DFT results

r2SCAN+rVV10 run on CdBe6H12 [R-3] finished: net magnetization = 0.00 μB/atom
r²SCAN run on Ga3ZnLiAs4 [P-42m] finished: net magnetization = 0.00 μB/atom